DFT results

crystal	symmetry	system	functional	remark	result
ordered Na0.5Li1.5MnBr2Cl2	Pm, monoclinic	-	r2SCAN	doubtful	hole mass (harmonic mean over directions) 2.281 m_e
intermetallic Y3ZnGa2	P-3m1, trigonal	neutral point defect V_Y (next to 5 Ga and 3 Zn), cell size N_atoms = 36	HSE06	-	density of states within about 0.4 eV of the Fermi level 0.480 states/eV per atom
intermetallic V6RhGa	Pm-3, cubic	neutral point defect Vac_V, cell size N_atoms = 32	r2SCAN+SOC	-	density of states within about 0.4 eV of the Fermi level 0.996 states/eV per atom
Ba3Sb2O	Pbam, orthorhombic	point defect Si_Sb (site 1 of 2), 1 in every 16 substituted	HSE06	doubtful: the run may have ended in a false, metastable or unconverged electronic or spin state	calculated widest gap near the Fermi level 0.361 eV; calculated gap between filled and empty levels 0.000 eV
chalcopyrite GaCuTe2	-	point defect Hf_Cu, 1 in every 8 substituted	PBEsol	doubtful: the moment doesn't fit the electron count, so bands are partly filled on this k-mesh	net spin moment of the cell 1.222 μB; largest spin moment on one atom 0.361 μB
Co5Ni	P-62m	(10-10) surface, 14.8 Å film	r2SCAN	-	surface energy 2.53 J/m²
intermetallic ZnAl(110) surface	P4/mmm, tetragonal	11.9 Å thin film	rev-vdW-DF2	-	calculated band gap 0.00 eV
ordered PbS0.5Se0.5	Cm, monoclinic	neutral point defect V_S (site 2 of 3), pure-element reservoirs, 36-atom supercell	PBEsol	-	formation energy 2.23 eV
manganese zinc titanium oxide MnZnTi2O6	R3, rhombohedral	neutral point defect Zn_Ti (site 2 of 2), cell size N_atoms = 40	HISS	doubtful	calculated widest gap near the Fermi level 2.429 eV
intermetallic Ti3AuAl2	P4/mmm, tetragonal	neutral point defect H_i, pure-element reservoirs, 24-atom supercell	HSE06	doubtful: it includes the strain energy of another functional's geometry	formation energy -0.26 eV
intermetallic SrZnGa	Imm2, orthorhombic	-	HSE06	-	calculated band gap 0.00 eV
strontium aluminum germanide SrAl2Ge2	Fmmm, orthorhombic	-	r2SCAN	doubtful: it relaxed to a cell whose proportions differ from the given one's by over 8%	volume 22.4 Å³ per atom
zinc telluride ZnTe	P6422, hexagonal	point defect Nb_Zn, 1 in every 12 substituted	vdW-DF	-	net spin moment of the cell 3 μB; largest spin moment on one atom 2.440 μB
hafnium zirconium carbide HfZr2C3	-	film with its surfaces parallel to the (10-10) planes, ≈11-Å-thick layer, film plane {211} in the underlying cubic frame	PBEsol	-	work function 3.61 eV
rhodium nickel selenide RhNi3Se8	P-3m1, trigonal	neutral point defect V_Se (next to 2 Ni and 1 Rh), pure-element reservoirs, 36-atom supercell	r2SCAN+rVV10	doubtful: it includes the strain energy of another functional's geometry	formation energy 1.44 eV
intermetallic Sc4Au3Sn	R-3m, rhombohedral	-	PBEsol	-	lowest optical phonon at the zone centre (negative if imaginary) 22.66 cm⁻¹
zirconium tin selenide ZrSnSe4	P21/m, monoclinic	nanosheet, 1L	HSE12s	-	ionization energy 6.50 eV
ordered Sr2Al2.5Ga0.5	Amm2, orthorhombic	-	r2SCAN	doubtful: the cell and its end members may not have kept one structure	energy of mixing from Sr2Ga3 and Sr2Al3 in the Cmcm structure -8.265 meV/atom
ordered SnS1.5Se0.5	Cm, monoclinic	-	rev-vdW-DF2	-	volume 23.9 Å³ per atom
Ni3Si	I4/mmm	(100) surface, 7.0 Å film	HSE03	-	density of states within about 0.2 eV of the Fermi level 0.637 states/eV per atom
intermetallic ScCu5	F-43m, cubic	-	optB86b-vdW	-	density of states within about 0.4 eV of the Fermi level 0.529 states/eV per atom
cesium tantalum bromide Cs2TaBr6	Fm-3m, cubic	(110) surface, 15.1 Å thin film	r2SCAN	-	surface energy 0.11 J/m²
strontium titanium oxide SrTiO3	R-3, rhombohedral	(10-11) surface, 8.9 Å thin film	PET-OMat-S (machine-learned potential)	-	surface energy 0.59 J/m²
Cs3VO2S2	Imm2	(100) surface, 9.8 Å film	HSE06	doubtful: it includes the strain energy of another functional's geometry	surface energy 0.13 J/m²
sodium terbium selenide NaTbSe2	R-3m, rhombohedral	-	TM	-	magnetic moment 1.50 μB per atom
Al2GaB2P3N2	Imm2, orthorhombic	-	HSE06	-	calculated band gap 0.00 eV
rubidium copper fluoride Rb2CuF5	P4/mmm, tetragonal	neutral point defect Cu_i, cell size N_atoms = 32	r2SCAN	-	net spin moment of the cell 1 μB; largest spin moment on one atom 1.135 μB
intermetallic MnRuCoGa(110) surface	F-43m, cubic	6.1 Å thin film	HSE06	-	work function 4.33 eV
intermetallic TaCo2Cu	P4/mmm, tetragonal	neutral point defect V_Co, pure-element reservoirs, 32-atom supercell	PET-OMat-S (machine-learned potential)	-	formation energy 1.88 eV
Y2CF2	P-3m1, trigonal	-	PBEsol	-	formation energy -2.47 eV per atom
AuHf4GeN2(11-20) surface	P-6m2, hexagonal	4.8 Å thin film	HSE06	-	work function 3.44 eV
strontium zinc aluminum germanide Sr2Zn4AlGe3	P-4m2, tetragonal	neutral point defect V_Zn (site 1 of 3), pure-element reservoirs, 30-atom supercell	HSE06	doubtful: it includes the strain energy of another functional's geometry	formation energy 1.17 eV